compound & space group & case & method & remark & result \\
\hline
HfZrO4 & P21 & Ce on Zr's site, an ordered alloy & G0W0 from r2SCAN + r2SCAN relaxation energies & less sure for a partly filled d or f shell; the host's gap may be too narrow; a doubtful quasiparticle; not converged with the cell's size; not checked against measurements & (-1/0) defect level above the top of the valence band 3.45 eV \\
quartz (SiO$_{2}$) & P3$_{2}$21, #154 & H$_{\mathrm{i}}$-Mg$_{\mathrm{Si}}$ complex, overall spin moment 0 μB when the defect charge is +1, 1 μB when it is 0, metastable arrangement when it is +1 & r2SCAN meta-GGA & it has rearranged away from the named sites; this method missed its lab check & (0/+1) defect level above the top of the valence band 0.20 eV; (0/+1) defect level below the bottom of the conduction band 6.41 eV \\
Li interstitial in a-Si$_{4}$O$_{5}$N$_{2}$ & - & lowest-energy site per supercell, averaged over supercells & DD-PBE0 on r2SCAN geometries & not checked against measurements; a learned potential made the glass; charge or spin leaves the guest in some cells & (0/+1) defect level above the top of the valence band 4.57 eV \\
zinc-blende AlP & - & Ti$_{\mathrm{i}}$ defect & HSE06 hybrid DFT & a lower state may be missing; less sure for a partly filled d or f shell; a charge may not be stable; this method missed its lab check & (+2/+3) defect level above the top of the valence band 0.16 eV; (+2/+3) defect level below the bottom of the conduction band 2.12 eV \\
free-standing monolayer phosphorene with an H adatom & - & - & r2SCAN+rVV10 + SOC & such values missed their lab check & (0/+1) defect level above the top of the valence band 0.37 eV; (0/+1) defect level below the bottom of the conduction band 0.67 eV; ε(+1/0) − E$_{vac}$ -4.83 eV; (-1/0) defect level above the top of the valence band 1.06 eV; (-1/0) defect level below the bottom of the conduction band -0.03 eV; ε(0/-1) − E$_{vac}$ -4.14 eV \\
wurtzite GaN & P6$_{3}$mc, #186 & Nb$_{\mathrm{Ga}}$ defect & G0W0 from r2SCAN + r2SCAN relaxation energies & less sure for a partly filled d or f shell; the host's gap may be too narrow; not converged with the cell's size; not checked against measurements & (+1/+2) defect level above the top of the valence band 2.54 eV \\
wurtzite AlN & - & O$_{\mathrm{N}}$ defect, most stable geometry for each charge state & r2SCAN meta-GGA & not checked against measurements & (-1/+1) defect level above the top of the valence band 4.61 eV; pressure coefficient of the (+1/-1) transition level relative to the valence band maximum 18 meV/GPa; shift per unit pressure of the (+1/-1) trap depth measured from the conduction band edge, E$_{C}$ − E$_{T}$ 24 meV/GPa \\
Mg on Ga's site in free-standing monolayer GaS & - & - & dielectric-dependent range-separated hybrid r2SCAN & such values missed their lab check & (0/+1) defect level above the top of the valence band 1.26 eV; (0/+1) defect level below the bottom of the conduction band 3.04 eV; ε(+1/0) − E$_{vac}$ -6.08 eV; (-1/0) defect level above the top of the valence band 1.96 eV; (-1/0) defect level below the bottom of the conduction band 2.34 eV; ε(0/-1) − E$_{vac}$ -5.38 eV \\
V_S+V_S pair on neighbouring sites spanning the layer of free-standing 1T-SnS$_{2}$ monolayer & - & - & r2SCAN+rVV10 + SOC & such values missed their lab check & (-1/0) defect level above the top of the valence band 2.30 eV; (-1/0) defect level below the bottom of the conduction band -0.35 eV; ε(0/-1) − E$_{vac}$ -4.81 eV; (-2/-1) defect level above the top of the valence band 2.68 eV; (-2/-1) defect level below the bottom of the conduction band -0.73 eV; ε(-1/-2) − E$_{vac}$ -4.43 eV \\
zinc-blende BP & F$\bar{4}$3m, #216 & Si$_{\mathrm{i}}$ defect & G0W0 from r2SCAN + r2SCAN relaxation energies & a lower state may be missing; an unsure finite-size correction; not converged with the cell's size; not checked against measurements & (0/+2) defect level above the top of the valence band 0.89 eV \\
beta-Si$_{3}$N$_{4}$ & - & V$_{\mathrm{Si}}$-V$_{\mathrm{N}}$ complex, 3-coordinate N site, mean N–Si bond length 1.74 Å, spin-only moments 1 μB (charge 0) and 0 μB (charge -1), charge 0 in a higher-lying local minimum & HISS & this method missed its lab check & (-1/0) defect level above the top of the valence band 1.74 eV; (-1/0) defect level below the bottom of the conduction band 4.89 eV \\
rhombohedral YOF & - & C$_{\mathrm{F}}$ defect & r2SCAN with HSE06 band edges & the host's gap may be too narrow & (+1/+3) defect level above the top of the valence band 3.13 eV; (+1/+3) defect level below the bottom of the conduction band 3.51 eV; (-1/+1) defect level above the top of the valence band 3.82 eV; (-1/+1) defect level below the bottom of the conduction band 2.82 eV; (-2/-1) defect level above the top of the valence band 4.41 eV; (-2/-1) defect level below the bottom of the conduction band 2.23 eV \\
zinc-blende GaAs & F$\bar{4}$3m, #216 & Pt$_{\mathrm{Ga}}$ defect, overall spin moment 2 μB when the defect charge is +1, 3 μB when it is 0 & HSE06 hybrid DFT & the spin is unsure & (0/+1) defect level above the top of the valence band 0.20 eV; (0/+1) defect level below the bottom of the conduction band 1.15 eV \\
quartz-type GeO$_{2}$ & - & Al$_{\mathrm{Ge}}$ defect & HSE06 hybrid DFT & not converged with the cell's size; the host's gap may be too narrow; not checked against measurements & (0/+3) defect level above the top of the valence band 1.43 eV; (0/+3) defect level below the bottom of the conduction band 4.43 eV \\
a vacancy of Hf beside a vacancy of S in free-standing monolayer 1T-HfS2 & - & - & r2SCAN+rVV10 + SOC & one charge is never the lowest in HSE06 (negative U); such values missed their lab check & (+1/+2) defect level above the top of the valence band 0.41 eV; (+1/+2) defect level below the bottom of the conduction band 1.15 eV; ε(+2/+1) − E$_{vac}$ -6.23 eV; (0/+1) defect level above the top of the valence band -0.18 eV; (0/+1) defect level below the bottom of the conduction band 1.74 eV; ε(+1/0) − E$_{vac}$ -6.82 eV \\
H_ad on free-standing ML β-Sb & - & - & HSE06 hybrid DFT & such values missed their lab check & (0/+1) defect level above the top of the valence band 0.60 eV; (0/+1) defect level below the bottom of the conduction band 1.20 eV; ε(+1/0) − E$_{vac}$ -4.64 eV; (-1/0) defect level above the top of the valence band 1.33 eV; (-1/0) defect level below the bottom of the conduction band 0.48 eV; ε(0/-1) − E$_{vac}$ -3.92 eV \\
diamond cubic Si & Fd$\bar{3}$m, #227 & V$_{\mathrm{Si}}$ defect, most stable geometry for each charge state & HSE06 hybrid DFT & the spin is unsure & (0/+1) defect level above the top of the valence band 0.11 eV; pressure coefficient of the (+1/0) transition level relative to the valence band maximum -87 meV/GPa; shift per unit pressure of the (+1/0) trap depth measured from the conduction band edge, E$_{C}$ − E$_{T}$ 69 meV/GPa \\
free-standing 2H-WS$_{2}$ monolayer with Ga at the W site & - & - & HSE06 hybrid DFT & a charge is only barely stable; such values missed their lab check & (0/+1) defect level above the top of the valence band 0.09 eV; (0/+1) defect level below the bottom of the conduction band 2.27 eV; ε(+1/0) − E$_{vac}$ -6.02 eV; (-2/-1) defect level above the top of the valence band 2.28 eV; (-2/-1) defect level below the bottom of the conduction band 0.08 eV; ε(-1/-2) − E$_{vac}$ -3.83 eV \\
α-Ga$_{2}$O$_{3}$ & R$\bar{3}$c, #167 & Cu$_{\mathrm{Ga}}$ defect & HSE06 hybrid DFT & less sure for a partly filled d or f shell; a charge may not be stable; the host's gap may be too narrow; this method missed its lab check & (0/+1) defect level above the top of the valence band 0.40 eV; (0/+1) defect level below the bottom of the conduction band 4.23 eV; (-2/-1) defect level above the top of the valence band 4.49 eV; (-2/-1) defect level below the bottom of the conduction band 0.15 eV \\
monoclinic ZnGaInO$_{4}$ & P2/m, #10 & Hg$_{\mathrm{Ga}}$ defect, ordered-cation model, N↑ − N↓ equivalent to 1 μB at q = 0 and 0 μB at q = -1 & r2SCAN meta-GGA & this method missed its lab check & (-1/0) defect level above the top of the valence band 0.57 eV; (-1/0) defect level below the bottom of the conduction band 1.22 eV \\
Sb on Ge's site in free-standing monolayer GeS (puckered) & - & - & r2SCAN+rVV10 + SOC & such values missed their lab check & (0/+1) defect level above the top of the valence band 1.02 eV; (0/+1) defect level below the bottom of the conduction band 0.94 eV; ε(+1/0) − E$_{vac}$ -4.32 eV; (-1/0) defect level above the top of the valence band 1.50 eV; (-1/0) defect level below the bottom of the conduction band 0.45 eV; ε(0/-1) − E$_{vac}$ -3.83 eV \\
zinc-blende Ge$_{0.5}$Si$_{0.5}$ & F$\bar{4}$3m, #216 & Co$_{\mathrm{Si}}$ defect & DD-RSH-CAM & may be too deep; less sure for a partly filled d or f shell; a charge may not be stable; this method missed its lab check & (-2/-1) defect level above the top of the valence band 0.73 eV; (-2/-1) defect level below the bottom of the conduction band 0.27 eV \\
anatase TiO$_{2}$ & I4$_{1}$/amd, #141 & W$_{\mathrm{i}}$ defect & HSE06 hybrid DFT & a lower state may be missing; spin-orbit coupling matters here, and is left out; less sure for a partly filled d or f shell; a charge may not be stable; the host's gap is unsure; this method missed its lab check & (+3/+4) defect level above the top of the valence band 3.29 eV; (+3/+4) defect level below the bottom of the conduction band 0.40 eV; (+2/+3) defect level above the top of the valence band 3.40 eV; (+2/+3) defect level below the bottom of the conduction band 0.28 eV \\
bixbyite In$_{2}$O$_{3}$ & - & Cu$_{\mathrm{i}}$ defect & DD-RSH-CAM & a lower state may be missing; less sure for a partly filled d or f shell; the carriers may be the host's own; a charge may not be stable; the host's gap may be too wide; this method missed its lab check & (+2/+3) defect level above the top of the valence band 0.50 eV; (+2/+3) defect level below the bottom of the conduction band 3.18 eV \\